{"compound": "Si–Sb bond cleavage in Si(OH)3–SbH2 (cluster model of Sb-doped Si) by aqueous OH⁻", "system": "explicit solvation by 3 further H2O, 1 mol dm⁻³ etchant, by an associative mechanism", "method": "PBE0-D3(BJ)/SMD//B3LYP-D4", "remark": "this method missed its lab check", "Gibbs energy barrier at 25 °C (largest rise from the reactants or any minimum reached first) [kJ/mol]": 57.8, "log10 of the Eyring rate per bond in s⁻¹ (25 °C, 1 mol/L of etchant)": 2.7}
{"compound": "a-InGaZnO (In:Ga:Zn = 3:2:1)", "system": "O atom (bonded to 1 In, 1 Ga and 2 Zn; to 1 Ga and 2 Zn without the defect; 2.70 Å from the defect) at an O vacancy holding one H (charge +1; as H on metal; the missing O was bonded to 2 In, 1 Ga and 1 Zn; nearest metals In at 2.0 Å, In at 2.1 Å, Ga at 2.7 Å, Zn at 2.9 Å and Zn at 3.0 Å)", "method": "r2SCAN meta-GGA", "remark": "such values missed their lab check; a learned potential made the glass", "quadrupole coupling C_Q of ¹⁷O [MHz]": -3.04, "field-gradient asymmetry η": 0.19}
{"compound": "ZnO (zinc(II) oxide)", "system": "carbon dopant on an oxygen site, total spin moment of 3 μB in the +1 charge state and 2 μB in the 0 charge state", "method": "HSE06 + one-dimensional multiphonon theory", "remark": "one charge is never the lowest (negative U); from an extrapolated curve; other routes probably dominate; depends on where the coupling is taken; such values missed their lab check badly, and real capture can be far faster", "direct multiphonon capture cross-section at 300 K (electron capture at charge +1) [cm²]": 3.3e-17, "direct multiphonon capture cross-section at 150 K (electron capture at charge +1) [cm²]": 3.8e-17, "direct multiphonon capture cross-section at 450 K (electron capture at charge +1) [cm²]": 3e-17, "direct multiphonon capture coefficient at 300 K (electron capture at charge +1) [cm³/s]": 7.8e-10, "activation energy of the capture cross-section near 300 K (electron capture at charge +1) [eV]": 0.00}
{"compound": "wurtzite GaN", "space_group": "P63mc", "system": "Mn on Ga's site next to Sn on Ga's site, in its lowest form at each charge", "method": "HSE06 hybrid DFT", "remark": "the pair may not be bound; not checked against measurements", "transition level above valence band (+2/+1) [eV]": 0.46, "pressure coefficient of the transition level's height above the valence band (+2/+1) [meV/GPa]": 5, "pressure coefficient of the transition level's depth below the conduction band (+2/+1) [meV/GPa]": 33}
{"compound": "Si dangling bond back-bonded to three N atoms near the interface of Si3N4 on the polar faces of Al0.25Ga0.75N", "system": "1.0 Å into the amorphous Si3N4 from interface 2, the N face, (000-1), of Al0.25Ga0.75N against Si3N4, total charge 0, reaction: Si-H + NH3 → Si-NH2 + H2", "method": "HISS + transition-state theory with a kT/h prefactor", "remark": "one path at one site in one model; not checked against measurements", "log10 of the zero-point-corrected forward rate per second (at 125 °C)": -13.4, "log10 of the zero-point-corrected forward rate per second (at 400 °C)": -2.4, "log10 of the zero-point-corrected reverse rate per second (at 125 °C)": -3.9, "log10 of the zero-point-corrected reverse rate per second (at 400 °C)": 3.2}
{"compound": "ordered Mg0.25Zn0.75Se", "space_group": "P-43m", "system": "platinum dopant on a zinc site, ordered compound, μi set to the pure elements", "method": "rev-vdW-DF2 with HSE06 band edges", "remark": "not checked against measurements", "formation energy with Fermi level in mid gap [eV]": 3.00, "most stable charge with Fermi level in mid gap [e]": 0.00}
{"compound": "clean InAs(110) slab", "system": "O atom (in CH3O; bonded to C, and to In of the surface) of the adsorbed product of the step MeOH → OMe* + H* (MeOH dissociates at a bond to H), surface coverage 0.64 nm⁻²", "method": "r2SCAN ΔSCF on r2SCAN+rVV10 geometries", "remark": "not checked against measurements; the product may have lower forms", "core-level O 1s binding-energy shift (relative to O bonded to H and C in gaseous MeOH) [eV]": -4.66, "initial-state part of the O 1s shift (relative to O bonded to H and C in gaseous MeOH) [eV]": -1.13, "final-state (screening) part of the O 1s shift (relative to O bonded to H and C in gaseous MeOH) [eV]": -3.53}
{"compound": "antipolar orthorhombic (Pbca) Hf0.5Zr0.5O2 with La on 9.38% of the cation sites and P on 9.38% of the cation sites", "system": "stress-free, one quasi-random Hf13Zr13La3P3O64 cell", "method": "HSE06 on r2SCAN+rVV10 geometries", "remark": "not checked against measurements", "energy relative to the monoclinic phase [meV per formula unit]": 53.4}